DFT results

PBEsol predicts that a (001) slab of YNi₄As₂ in P4₂/mnm (7.5 Å thick) has a surface energy γ of 1.79 J m⁻².
MACE-MPA-0 (machine-learned potential) predicts that Ti₃InO in Cmcm has a V/N of 14.8 Å³/atom.
HSE06 predicts that a (100) slab of Rb₂N₃I in P4/mbm (12.4 Å thick) has a theoretical lowest direct band-gap energy E_dir of 4.894 eV.
HSE06 predicts that orthorhombic perovskite CaCrO₃ (remark: not the ground state) has a total magnetic moment per atom of 0.40 Bohr magnetons per atom.
MACE-MPA-0 (machine-learned potential) gives Rb3K2AgSb2 in R-3m a heat of formation of -0.40 eV atom⁻¹.
r2SCAN gives Ta₄B₃Sn in P6₃/mmc a unit-cell parameter a of 3.271 Å and a cell parameter along the c axis of 24.33 Å.
PBEsol gives the (101) surface of Ti4CoSn in P4/mcc (8.0 Å film) a surface energy γ of 1.62 J m⁻².
r2SCAN gives AgBiSF₂ in Cmcm (remark: doubtful) a unit-cell edge length b of 14.14 Å.